Crystal, Symmetry, Case, Functional, Remark, Result, lab value
rock-salt TiC, Fm-3m, +1% uniaxial strain along [111], GFN1-xTB (tight binding), -, minimum optical phonon frequency ω_min at the Γ point (imaginary modes negative) 374.6 cm⁻¹, -
Ti2ZrScAs2, I4mm, -, MACE-MPA-0 (machine-learned potential), -, minimum optical phonon frequency ω_min at the Γ point (imaginary modes negative) 114.0 cm⁻¹, -
NbLaBa2O6, C2/m, +2% uniaxial strain along [010], DFT-PBEsol, -, "minimum optical phonon frequency ω_min at the Γ point (imaginary modes negative) 45.53 cm⁻¹; orientationally averaged electronic relative permittivity εr,∞ 4.927; zero-frequency electronic refractive index (directional average) 2.220", -
CaIrO3-type MgGeO3, -, +1.5% uniaxial strain along [010], DFT-PBEsol, -, "minimum optical phonon frequency ω_min at the Γ point (imaginary modes negative) 119.6 cm⁻¹; orientationally averaged electronic relative permittivity εr,∞ 4.031; zero-frequency electronic refractive index (directional average) 2.008", "unstrained MgGeO3 (phase not stated): refractive index 1.759 (at 589 nm, greatest principal value)"
WNiS4, P2/c, -, DFT (r2SCAN), -, minimum optical phonon frequency ω_min at the Γ point (imaginary modes negative) -59.09 cm⁻¹, -
LiGeSb, P63mc, -, MACE-MPA-0 (machine-learned potential), -, minimum optical phonon frequency ω_min at the Γ point (imaginary modes negative) 26.43 cm⁻¹, -
Ga2CaS2Te2, C2, -, hybrid DFT (HSE06), -, minimum optical phonon frequency ω_min at the Γ point (imaginary modes negative) 50.87 cm⁻¹, -
SiO2, I41/amd, on the lattice of GeO2, rigid-ion Morse (force field), -, minimum optical phonon frequency ω_min at the Γ point (imaginary modes negative) 119.2 cm⁻¹, -
BaAs2O4, R-3m, -, HSE06+D3, doubtful: two programs disagree under rVV10, minimum optical phonon frequency ω_min at the Γ point (imaginary modes negative) -141.8 cm⁻¹, -
hexagonal-diamond Ge, P63/mmc, -, DFT-PBEsol, -, minimum optical phonon frequency ω_min at the Γ point (imaginary modes negative) 50.81 cm⁻¹; mean κ_lat (T = 300 K) 41.01 W/(m·K); lattice thermal conductivity perpendicular to the c axis at 300 K 41.83 W/(m·K); phonon thermal conductivity along the c-axis at 300 K 39.35 W/(m·K); average κL at 300 K (isotopically pure) 45.62 W/(m·K), "Ge (Fd-3m): thermal conductivity 59.9 W/(m K) (near room temperature); Ge (cubic, Fd-3m): thermal conductivity 0.59 W/(cm K); Ge (phase not stated): thermal conductivity 60 W/(m K) (300 K, n-type, resistivity 1.89e-6 ohm m)"
ordered Hg0.6Zn0.4Te, I-4m2, -, BLYP, -, minimum optical phonon frequency ω_min at the Γ point (imaginary modes negative) 22.34 cm⁻¹, -
D022 Ni3V, -, -1.5% biaxial strain in the (001) plane, DFT-PBEsol, -, minimum optical phonon frequency ω_min at the Γ point (imaginary modes negative) 216.8 cm⁻¹, -
AuNiRh4, P4/mmm, -, DFT (LDA), -, minimum optical phonon frequency ω_min at the Γ point (imaginary modes negative) 84.59 cm⁻¹, -
AgPd2W, P4/mmm, "+1.5% biaxial strain in the (001) plane, other dimensions held", DFT-PBEsol, -, minimum optical phonon frequency ω_min at the Γ point (imaginary modes negative) 88.58 cm⁻¹, -
ZrHgCu2Se2Te2, Fmm2, -, DFT-PBEsol, -, minimum optical phonon frequency ω_min at the Γ point (imaginary modes negative) 20.86 cm⁻¹, -
bcc SeF6, Im-3m, -, rev-vdW-DF2, -, minimum optical phonon frequency ω_min at the Γ point (imaginary modes negative) -41.98 cm⁻¹, -
NbGaBa2O6, Fm-3m, -3% biaxial strain in the (111) plane, r2SCAN+D3(BJ)-ATM, -, "minimum optical phonon frequency ω_min at the Γ point (imaginary modes negative) 130.1 cm⁻¹; orientationally averaged electronic relative permittivity εr,∞ 4.709; zero-frequency electronic refractive index (directional average) 2.170; birefringence Δn (ne − no) 0.024", -
Al2Cd2S2Se3, P-3m1, -, DFT (LDA), -, minimum optical phonon frequency ω_min at the Γ point (imaginary modes negative) 36.88 cm⁻¹, -
Mg5S3SeTe, Imm2, at 2 GPa, DFT-PBEsol, -, "minimum optical phonon frequency ω_min at the Γ point (imaginary modes negative) 40.73 cm⁻¹; orientationally averaged electronic relative permittivity εr,∞ 4.673; zero-frequency electronic refractive index (directional average) 2.162", -
Sb4Al4P3As5, Cm, -, DFT (r2SCAN), -, minimum optical phonon frequency ω_min at the Γ point (imaginary modes negative) 24.48 cm⁻¹, -
ordered Sn0.25Ge0.625Si0.125, R3m, -, PET-MAD-S 1.6 (machine-learned potential), -, minimum optical phonon frequency ω_min at the Γ point (imaginary modes negative) 33.53 cm⁻¹, -
Rb2AuBr, P4/mmm, -, PET-OMat-S (machine-learned potential), -, minimum optical phonon frequency ω_min at the Γ point (imaginary modes negative) 36.50 cm⁻¹, -
SO3, P21/c, "+2.25% biaxial strain in the (001) plane, other dimensions held", HSE06+D3(BJ), -, minimum optical phonon frequency ω_min at the Γ point (imaginary modes negative) 38.31 cm⁻¹, -
In4NP2As, Cm, -, DFT-PBEsol, -, minimum optical phonon frequency ω_min at the Γ point (imaginary modes negative) 46.90 cm⁻¹, -